First-principles data

InGaZnO4 (amorphous), O atom (bonded to 1 In, 1 Ga and 1 Zn; 2.67 Å from the defect) at an O vacancy holding one H (charge -1; as H on metal; the missing O was bonded to 1 In, 1 Ga and 2 Zn; nearest metals Zn at 1.9 Å, Zn at 2.1 Å, In at 2.7 Å, Ga at 2.7 Å and Zn at 3.1 Å) | DFT-r2SCAN (remark: not checked against measurements; a learned potential made the glass; metals trap two of the electrons, and in HSE06 such forms are almost never as stable as charge +1; without the cell's charged background, about 0.2 eV higher per unit of positive charge; with the core hole its sign may differ) | initial-state O 1s binding-energy shift (relative to its element's mean in the defect-free film): -0.09 eV | initial-state O 1s binding-energy shift (relative to the same atom without the defect): -0.07 eV